First-principles data

compound & symmetry & case & theory & CTE anisotropy Δα (max − min over a, b and c) between 300 K and 1600 K, from MD using a universal MLIP [ppm/°C] \\
\hline
OsZrSi & Pnma, No. 62 & temperature: 1600 & PET-MAD & 9.1 \\